KGeF<sub>3</sub> [P2<sub>1</sub>/m] by GGA-PBEsol (remark: doubtful) -> hole mass (harmonic mean over directions) 1.603 m_e
ordered MgAl<sub>1.5</sub>Ga<sub>0.5</sub>S<sub>2</sub>Se<sub>2</sub> [P1] by mBJ (remark: doubtful) -> hole mass (harmonic mean over directions) 1.918 m_e
RbGaSbH [P3m1] by DFT-LDA -> hole mass (harmonic mean over directions) 0.085 m_e
CaZrNb2O8 [I-4m2] by mBJ -> hole mass (harmonic mean over directions) 1.931 m_e
K<sub>2</sub>CaSn<sub>2</sub>S<sub>4</sub> [C2/m] by optPBE-vdW -> hole mass (harmonic mean over directions) 0.815 m_e
MoReS<sub>4</sub> [Pm] by r2SCAN+D3(BJ) (remark: doubtful: the gap is so narrow that the bands may be inverted) -> hole mass (harmonic mean over directions) 0.909 m_e
BeGaSiN<sub>3</sub> [Cc] by GGA-PBEsol -> hole mass (harmonic mean over directions) 0.791 m_e, shear modulus (Hill average) 144.6 GPa, Young's modulus (Hill average) 353.6 GPa, highest zone-centre vibration of the computed cell 856.0 cm⁻¹, Poisson's ratio (Hill average) 0.223, longitudinal speed of sound in a polycrystal 9.560 km/s
ordered Mg<sub>0.25</sub>Hg<sub>0.75</sub>Se<sub>0.25</sub>Te<sub>0.75</sub> [Pmm2] by HSE06 hybrid DFT -> hole mass (harmonic mean over directions) 0.376 m_e
Zn3AsPO8 [P1] by r2SCAN meta-GGA -> hole mass (harmonic mean over directions) 2.068 m_e, median energy of the optical transitions 11.14 eV, energy of mixing from Zn3P2O8 and Zn3As2O8 in the P-1 structure -0.395 meV/atom
CdMgZn<sub>4</sub>Te<sub>6</sub> [Cm] by GGA-PBEsol -> hole mass (harmonic mean over directions) 0.258 m_e, energy of mixing from CdZn5Te6 and CdMg5Te6 in the Cm structure 10.33 meV/atom
YCuO<sub>3</sub> [Pbcm] by r2SCAN+rVV10 -> hole mass (harmonic mean over directions) 1.248 m_e
BaCoSeSO<sub>8</sub> [Cm] by WC (remark: doubtful: the gap is so narrow that the bands may be inverted) -> hole mass (harmonic mean over directions) 6.475 m_e